Calculated properties

Compound  Space group  Method  Remark  E_f [eV per atom]
Ti2RuRh5  I4/mmm  RPA@r²SCAN  -  -0.55
RbZn4P3  R-3m  MACE-MPA-0 (machine-learned potential)  -  -0.30
ScNi2Zn  P4/mmm  RPA@r²SCAN  -  -0.37
BaMoSe3  Pm-3m  WC  -  -0.87
Be2GeSiBi4  I-4  PET-OMat-S (machine-learned potential)  -  0.31
BiSb3Se6  C2/c  GAM  doubtful: it includes the strain energy of another functional's geometry  0.20
OsIn3  P4_2/mnm  SevenNet-0 (machine-learned potential)  -  0.00
HfZrSe3Te  Pm  LDA  doubtful: it includes the strain energy of another functional's geometry  -1.20
ordered GeS0.2Te0.8  R-3m  HSE06  doubtful: it includes the strain energy of another functional's geometry  -0.02
Hg2SnBi5  Cm  LDA  doubtful: it relaxed to a cell whose proportions differ from the given one's by over 8%  -0.01
Ti7W6  R-3m  r2SCAN  -  0.07
CuCdAlSe3  Cm  SG4  -  -0.53
Hf4O  Pm-3m  LDA  doubtful: it includes the strain energy of another functional's geometry  -1.22
Na2UF6  Immm  PBEsol  -  -3.22
TaAu2  Cmmm  revTPSS  doubtful: it includes the strain energy of another functional's geometry  0.12
Zr4NiSi4  C2/m  r2SCAN  -  -0.97